Computed values

In2Sn2Te3 (space group R-3m) by r2SCAN+rVV10 => density 6.33 g/cc, signed distance to the hull of all other phases (positive above) 91 meV per atom, cohesive energy 3.06 eV per atom, DOS at the Fermi level 0.15 per eV per atom
Ta2Zn3Al14Ge (space group I4/mmm) by r²SCAN => density 5.33 g/cc, signed distance to the hull of all other phases (positive above) 69 meV per atom, cohesive energy 3.80 eV per atom, DOS at the Fermi level 0.25 per eV per atom
Ta3W2 (space group I4/mmm) by r2SCAN+rVV10 => density 17.89 g/cc, signed distance to the hull of all other phases (positive above) 4 meV per atom, cohesive energy 8.45 eV per atom, DOS at the Fermi level 0.85 per eV per atom
ternary skutterudite Ge3Ir2Se3 (space group R-3) by r²SCAN => density 8.73 g/cc, signed distance to the hull of all other phases (positive above) -84 meV per atom, cohesive energy 4.71 eV per atom; vs observed: IrGe1.5Se1.5 (alloy, skutterudite-type, ordered anions, R-3): density = 8.89 g/cm³ (298 K, X-ray density)